DFT results

regular As–As bond with an extra H near the interface of As-terminated GaAs(001) capped by Al2O3, 1.0 Å below the upper Al2O3/As-terminated GaAs(001) interface (interface 1), in the GaAs | HSE06 (remark: one site in one model; includes a wider rearrangement of the stack; this method missed its lab check) | ε(+1/-1) − E_VBM, GaAs: 0.26 eV
O monovacancy near the interface of HfO2-capped, Ga-terminated GaAs(001), 5.7 Å into the amorphous HfO2 from interface 2, the lower cation-terminated (001) face of GaAs against HfO2, at a site bonded to 3 Hf | HSE06 (remark: one site in one model; one charge is only metastable; not converged with the cell's size; this method missed its lab check) | ε(+1/0) − E_VBM, GaAs: 2.85 eV | (+1/0) charge transition level below the CBM of GaAs: -1.60 eV | trap energy E_T − E_V for the +1/0 transition, with respect to the a-HfO2 valence band: 5.01 eV | trap depth below the conduction band of amorphous HfO2, +1/0 transition: 0.55 eV